DFT results

Task: estimate the HSE06 result for the (11-20) surface of ZrTiNb₂N₄ (P3m1, trigonal) (slab thickness = 7.5 Å).
Answer: calculated E_gap 0.0 eV

Task: estimate the HSE06+D3(BJ) result for W₄Se₇S (Cm, monoclinic).
Answer: calculated E_gap 1.5 eV